ZnCoMn2 (P4mm), under an applied pressure of 10 GPa / HSE12s / average DOS within approximately ±0.2 eV of the Fermi level 0.205 states/eV per atom / electron spin polarization in an energy window around EF 3.44 % / largest atomic spin magnetic moment 4.528 μB
MgLaCu2 (Fm-3m), +3.6% biaxial strain in the (111) plane, other dimensions held / r²SCAN-L / average DOS within approximately ±0.2 eV of the Fermi level 0.798 states/eV per atom / mean magnitude of the group velocity on the Fermi surface 3.932 10⁵ m/s / half-trace of the in-plane stress tensor (compression negative) 3.384 GPa